La2I5Br (Pm, monoclinic) / r2SCAN+rVV10 / calculated density: 5.42 g cm⁻³ / E_compound − E_competing phases: 19 meV atom⁻¹ / energy of cohesion: 3.99 eV/atom
BaRu2O7 (C2, monoclinic) / r2SCAN / calculated density: 5.57 g cm⁻³ / energy of cohesion: 4.84 eV/atom
LiCuVF7 (C2) / r2SCAN+U / calculated density: 3.83 g cm⁻³ / E_compound − E_competing phases: 41 meV atom⁻¹
AlF3 (Fd-3m) / PBE / calculated density: 2.40 g cm⁻³ / E_compound − E_competing phases: 3 meV atom⁻¹ / energy of cohesion: 5.25 eV/atom; vs experiment: AlF3 (R-3c): density = 3.07 g/cm³ (288 to 298 K), cohesive energy = 5.35 eV per atom (heats of formation)
CeFe8Al4 (I4/mmm) / r2SCAN / calculated density: 6.26 g cm⁻³ / E_compound − E_competing phases: 51 meV atom⁻¹ / energy of cohesion: 4.48 eV/atom / N(E_F): 0.54 per eV per atom
LiNi4O4F (I4/mmm, tetragonal) / r2SCAN+U / calculated density: 5.96 g cm⁻³ / E_compound − E_competing phases: 42 meV atom⁻¹
Tb2WB6 (P6/mmm, hexagonal) / PBE / calculated density: 9.70 g cm⁻³ / E_compound − E_competing phases: 90 meV atom⁻¹ / N(E_F): 0.15 per eV per atom
H4P2O2 (P2_1, monoclinic) / r2SCAN+D4 / calculated density: 1.73 g cm⁻³ / E_compound − E_competing phases: 129 meV atom⁻¹
rock-salt strontium telluride / PBE / calculated density: 4.71 g cm⁻³ / E_compound − E_competing phases: -899 meV atom⁻¹ / energy of cohesion: 3.76 eV/atom; vs experiment: density = 4.83 g/cm³ (rock-salt), cohesive energy = 165 kcal/mol
AgRuO3 (R-3, rhombohedral) / vdW-DF-cx / calculated density: 6.88 g cm⁻³ / E_compound − E_competing phases: 47 meV atom⁻¹ / N(E_F): 0.30 per eV per atom
Mg2SeS (R-3m) / r2SCAN+rVV10 / calculated density: 3.51 g cm⁻³ / E_compound − E_competing phases: 13 meV atom⁻¹ / energy of cohesion: 3.93 eV/atom
MnPd2F6 (Aea2, orthorhombic) / r2SCAN+U / calculated density: 5.66 g cm⁻³
LaAg2F9 (P4/nbm, tetragonal) / r2SCAN / calculated density: 3.96 g cm⁻³ / E_compound − E_competing phases: 80 meV atom⁻¹
S8O (octasulfur monoxide) (Cm, monoclinic) / r2SCAN+D4 / calculated density: 1.98 g cm⁻³ / E_compound − E_competing phases: 74 meV atom⁻¹; vs experiment: S8O (Pca21): density = 2.13 g/cm³
Sr2IrNbO6 (P2_1/m, monoclinic) / r2SCAN / calculated density: 7.30 g cm⁻³ / E_compound − E_competing phases: 31 meV atom⁻¹ / energy of cohesion: 6.01 eV/atom
Cs2Ag2F5 (P4/mmm, tetragonal) / r2SCAN / calculated density: 5.39 g cm⁻³ / E_compound − E_competing phases: 13 meV atom⁻¹ / energy of cohesion: 3.34 eV/atom / N(E_F): 0.23 per eV per atom
(C3N3Cl3)(Cl2)2 (Cm, monoclinic) / PBE+D3 / calculated density: 1.99 g cm⁻³
HgAl2O4 (I-4, tetragonal) / PBE / calculated density: 5.32 g cm⁻³ / E_compound − E_competing phases: 64 meV atom⁻¹ / energy of cohesion: 4.94 eV/atom
U2O3Cl4 (C2/m, monoclinic) / r2SCAN+rVV10 / calculated density: 5.42 g cm⁻³ / E_compound − E_competing phases: 2 meV atom⁻¹ / energy of cohesion: 5.59 eV/atom
Rb6Fe2Ge5As7 (Cm, monoclinic) / r2SCAN / calculated density: 4.54 g cm⁻³ / E_compound − E_competing phases: 85 meV atom⁻¹ / energy of cohesion: 3.00 eV/atom
α-molybdenum diboride (P6/mmm, hexagonal) / r2SCAN / calculated density: 7.45 g cm⁻³ / E_compound − E_competing phases: 178 meV atom⁻¹ / energy of cohesion: 6.28 eV/atom / N(E_F): 0.49 per eV per atom; vs experiment: density = 7.78 g/cm³ (hexagonal, theoretical density), cohesive energy = 6.55 eV per atom (hexagonal, atomization energy from thermochemical data at 298 K)
RbK4I4Br (I4/m, tetragonal) / r2SCAN+rVV10 / calculated density: 3.24 g cm⁻³ / E_compound − E_competing phases: 8 meV atom⁻¹ / energy of cohesion: 2.93 eV/atom
RbLaTa2O7 (rubidium lanthanum tantalate) (P4/mmm, tetragonal) / r2SCAN+rVV10 / calculated density: 6.96 g cm⁻³ / E_compound − E_competing phases: 14 meV atom⁻¹ / energy of cohesion: 7.04 eV/atom
MgSn2 (Immm) / PBE / calculated density: 5.67 g cm⁻³ / E_compound − E_competing phases: 56 meV atom⁻¹ / energy of cohesion: 2.65 eV/atom / N(E_F): 0.49 per eV per atom